Simulation summary

monoclinic Ca2MgAsClI2 [Pm] was studied in HSE06 hybrid DFT, where its ΔHf equals -1.45 eV/atom.
Within r2SCAN meta-GGA, orthorhombic In3AlP3Sb [Pmm2] ((100) plane strained biaxially by +2%) is found to have a lowest Γ-point phonon frequency excluding acoustic modes (imaginary reported as negative) of 63.32 1/cm.
Within HISS+SOC, Ga4GeSb2Te [I-42m] is found to have a B0 of 58 GPa.
orthorhombic Ge2Si [Imm2] was studied in HSE06 hybrid DFT, where its theoretical E_gap equals 1.07 eV.
Within HSE06 hybrid DFT, Zn3Si2GeP6 [C2] is found to have an average distance between Ge and its 4 nearest neighbours of 2.357 angstrom and an average distance between Si and its 4 nearest neighbours of 2.278 angstrom.
Within DFT (PBEsol), cubic VCo [Pm-3m] (remark: without LO-TO splitting) is found to have a top zone-centre optical mode of 204 1/cm.
Within LAK, SnSi4C2Ge3 [Imm2] (remark: doubtful: it includes the strain energy of another functional's geometry) is found to have a ΔHf of 0.37 eV/atom.
Within BEEF-vdW, monoclinic Mg2CdSnTe4 [P2/m] is found to have a ΔHf of -0.53 eV/atom.
VNbP2 [Pmc21] was studied in DFT (PBEsol) (remark: without LO-TO splitting), where its top zone-centre optical mode equals 413 1/cm.
InGa4PBi4 [R3m] (on the lattice of InGa4PSb4) was studied in PET-OMat-S (machine-learned potential), where its lowest Γ-point phonon frequency excluding acoustic modes (imaginary reported as negative) equals 12.06 1/cm.
Within r2SCAN meta-GGA, black orthorhombic CsPbI3 (remark: without LO-TO splitting) is found to have a top zone-centre optical mode of 116 1/cm.
cubic Cu2Si [Fm-3m] was studied in DFT (PBEsol), where its lowest Γ-point phonon frequency excluding acoustic modes (imaginary reported as negative) equals 169.3 1/cm.
orthorhombic HfNb2Si6 [C222] was studied in DFT (PBEsol), where its Debye temperature (elastic) equals 608.6 K.
Within DFT (PBEsol), rhombohedral RbMgN3O6 [R3] is found to have a modulus of rigidity (Hill average) of 15.10 GPa, a VRH-averaged elastic modulus E of 39.33 GPa, a C11 of 52.76 GPa, a C12 of 24.38 GPa and a C13 of 20.73 GPa.
Within PET-OMAD-S+D3(BJ) (machine-learned potential), monoclinic Tl2Ga3P3S3 [Pm] is found to have a B0 of 46 GPa.
K3GeSe3 [C2/m] (-2.4% biaxial strain in the (010) plane) was studied in PET-MAD-S 1.6+D3(BJ) (machine-learned potential), where its volume equals 29.8 Å3/atom.
hexagonal Mg5Pd [P-62m] was studied in PET-MAD-S 1.6 (machine-learned potential) (remark: without LO-TO splitting), where its top zone-centre optical mode equals 302 1/cm.
orthorhombic HfZrCoNi [Amm2] ((001) plane strained biaxially by -1%) was studied in HSE06 hybrid DFT, where its theoretical E_gap equals 0.00 eV.
orthorhombic MgZr3Au2NiAl2 [Amm2] was studied in DFT-LDA, where its ΔHf equals -0.59 eV/atom.
Within DFT-LDA, CdPb3Se3Te [R3m] is found to have a C13 of 17.40 GPa, a C33 of 23.49 GPa, a C44 of 13.43 GPa, a Voigt-Reuss-Hill Poisson ratio ν_VRH of 0.353, a vL (polycrystal) of 2.369 km s⁻¹ and a transverse elastic wave velocity in the polycrystal of 1.128 km s⁻¹.
trigonal HgSiPH [P3m1] was studied in rev-vdW-DF2, where its volume equals 21.3 Å3/atom.
Within DFT-LDA, monoclinic Te4Sb3AsCl4 [Cm] is found to have a volume of 28.8 Å3/atom.
Within PET-MAD-S 1.6 (machine-learned potential), rhombohedral ordered InAs0.8Sb0.2 [R3m] is found to have a ΔHf of -0.34 eV/atom.
rhombohedral ZrNb4 [R-3m] was studied in PET-OMAD-S (machine-learned potential), where its lowest Γ-point phonon frequency excluding acoustic modes (imaginary reported as negative) equals 96.10 1/cm.